a-InGaZnO4 at a low density of 5.53 g/cm³, Zn atom (bonded to 4 O; 4.00 Å from the defect) at an O vacancy (charge 0; the missing O was bonded to 1 In, 1 Ga and 1 Zn; nearest metals Zn at 1.4 Å, Ga at 1.7 Å, In at 1.9 Å, Zn at 2.8 Å and Zn at 3.4 Å) / HSE06 on r2SCAN geometries (remark: such values missed their lab check; a learned potential made the glass) / ⁶⁷Zn NMR quadrupolar coupling parameter C_Q: 23.7 MHz